Within r2SCAN meta-GGA, orthorhombic NiNdC2 (Amm2, orthorhombic) is found to have a plasma energy (a) of 4.2 eV, a plasma energy (b) of 2.7 eV and a plasma energy (c) of 2.3 eV.
orthorhombic Zr2HfN (Cmc21, orthorhombic) was studied in PBEsol+SOC, where its plasma energy (a) equals 3.2 eV, its plasma energy (b) equals 1.7 eV and its plasma energy (c) equals 2.8 eV.
Within DFT (PBEsol), orthorhombic Ti5P3 (Pnma, orthorhombic) is found to have a plasma energy (a) of 1.6 eV, a plasma energy (b) of 2.0 eV and a plasma energy (c) of 1.8 eV.
orthorhombic NiMgGe (Pnma, orthorhombic) was studied in r2SCAN meta-GGA, where its plasma energy equals 4.6 eV, its root mean square Fermi speed equals 0.56 ×10⁶ m/s, its states of both spins at Fermi level equals 0.38 per eV per atom, its electron phonon coupling lambda equals 0.35, its transport electron phonon coupling equals 0.33 and its phonon energy below which half of the transport coupling lies equals 14 meV.